According to r2SCAN meta-GGA, Y2ScIn2(100) (P4/mbm, #127) (3.9 Å thick) has a density of states within about 0.2 eV of the Fermi level of 1.747 states/eV per atom.
At the DFT (PBEsol) level, In5N2P2Sb (I-4m2, #119) (remark: doubtful) shows a density of states within about 0.2 eV of the Fermi level of 0.152 states/eV per atom.
At the MS0 level, the (110) surface of Sr3Zn3Ga (P-1) (8.4 Å film) shows a density of states within about 0.2 eV of the Fermi level of 0.706 states/eV per atom.
According to r2SCAN+D3(BJ), a two-dimensional crystal of HfTaSe (P4/nmm, #129) (2L) has a density of states within about 0.2 eV of the Fermi level of 0.567 states/eV per atom.
According to HSE06 hybrid DFT, LaRhAl2(110) (Cmcm, #63) (11.8 Å thick) has a density of states within about 0.2 eV of the Fermi level of 0.571 states/eV per atom.
According to HSE06 hybrid DFT, TaPt(001) (Pmma, #51) (19.9 Å thick) has a density of states within about 0.2 eV of the Fermi level of 0.616 states/eV per atom.
At the mBEEF level, a thin film exposing the (110) face of TiPt2Al (approximately 8 Å thick) shows a density of states within about 0.2 eV of the Fermi level of 0.764 states/eV per atom.
According to DFT (PBEsol), TlFeS2(100) (C2/m, #12) (5.0 Å thick) has a density of states within about 0.2 eV of the Fermi level of 0.656 states/eV per atom, a spin polarisation near the Fermi level of -19.04 % and a largest spin moment on one atom of 0.491 μB.
At the r2SCAN+rVV10 level, ZrCoSi(100) (P4/nmm, #129) (16.7 Å thick) shows a density of states within about 0.2 eV of the Fermi level of 0.683 states/eV per atom.
At the DFT (PBEsol) level, a thin film exposing the (100) face of FeGe2 (approximately 9 Å thick) shows a density of states within about 0.2 eV of the Fermi level of 0.690 states/eV per atom, a spin polarisation near the Fermi level of -20.31 % and a largest spin moment on one atom of 1.339 μB.
According to optPBE-vdW, the (100) surface of Mg2Ir2Al (Immm) (3.9 Å film) has a density of states within about 0.2 eV of the Fermi level of 1.251 states/eV per atom.
According to r2SCAN meta-GGA, Sc3ZnAl2 (P4/mmm, #123) has a density of states within about 0.2 eV of the Fermi level of 0.469 states/eV per atom.
At the r2SCAN+SOC level, Mo3Al2C(001) (P4132, #213) (5.1 Å thick) shows a density of states within about 0.2 eV of the Fermi level of 0.724 states/eV per atom.
According to r2SCAN+D3(BJ)-ATM, ZrTiTe3(010) (P21/m, #11) (5.7 Å thick) has a density of states within about 0.2 eV of the Fermi level of 0.447 states/eV per atom.
At the r2SCAN+SOC level, La3Y2(10-11) (R-3m, #166) (9.3 Å thick) shows a density of states within about 0.2 eV of the Fermi level of 1.634 states/eV per atom.
According to r2SCAN meta-GGA, HfNb2Sn(100) (P21/m, #11) (12.7 Å thick) has a density of states within about 0.2 eV of the Fermi level of 0.845 states/eV per atom.
According to HSE06 hybrid DFT, Sr2Ni2As2N (C2/m, #12) has a density of states within about 0.2 eV of the Fermi level of 0.411 states/eV per atom.
At the r2SCAN+rVV10 level, the (110) surface of MgSc2Ni (P4/mmm) (9.0 Å film) shows a density of states within about 0.2 eV of the Fermi level of 0.907 states/eV per atom.
At the HSE06 hybrid DFT level, NbRu2NiAl2(010) (Amm2, #38) (4.2 Å thick) shows a density of states within about 0.2 eV of the Fermi level of 0.515 states/eV per atom.
At the HSE06 hybrid DFT level, Mg2Sc2Ag3 (R-3m, #166) shows a density of states within about 0.2 eV of the Fermi level of 0.419 states/eV per atom.
According to r2SCAN meta-GGA, CaMgYZn(110) (P4mm, #99) (10.1 Å thick) has a density of states within about 0.2 eV of the Fermi level of 0.742 states/eV per atom.
At the HSE06 hybrid DFT level, USbTe(100) (P4/nmm, #129) (6.4 Å thick) shows a density of states within about 0.2 eV of the Fermi level of 0.326 states/eV per atom, a spin polarisation near the Fermi level of 4.70 % and a largest spin moment on one atom of 2.574 μB.
At the DFT (PBEsol) level, Zr2TiC2(010) (C2/m, #12) (9.3 Å thick) shows a density of states within about 0.2 eV of the Fermi level of 0.538 states/eV per atom.
At the HSE06 hybrid DFT level, Cu5Al4 (I4/mmm, #139) shows a density of states within about 0.2 eV of the Fermi level of 0.221 states/eV per atom.